Computed values

Al5 As4 Sb1 in Immm
functional: HSE06
formation energy: -0.21 eV/atom

B4PAsSb2 in Amm2, -0.75% biaxial strain in the (010) plane
functional: PBEsol
energy relative to the unstrained cell: 1.733 meV/atom
mean in-plane stress, positive in tension: -2.420 GPa

Cd1 Hg5 S4 Se2 in P1
functional: rVV10
formation energy: -0.25 eV/atom

Ga1 Ge1 Mn1 in P4/nmm, uniaxial ε_[100] = -2.4%, ε⊥ = 0
functional: HSE06
remark: doubtful
lowest optical phonon at the zone centre (negative if imaginary): 80.58 cm⁻¹

Cl3 Si1 in R-3
functional: LDA
volume: 25.8 Å³/atom

O1 Rb6 Te2 in P-3m1
functional: r2SCAN
volume: 37.4 Å³/atom

Ge1 Ni2 in P6_3/mmc, under biaxial strain of -2% in the (0001) plane
functional: MS-PBEl
density of states within about 0.2 eV of the Fermi level: 0.584 states/eV per atom
energy relative to the unstrained cell: 13.05 meV/atom
mean in-plane stress, positive in tension: -9.441 GPa

Al1 B1 Ga1 P3 in P3m1, under biaxial strain of +1.5% in the (0001) plane
functional: GW (G₀W₀@HSE06)
computed smallest direct gap: 2.094 eV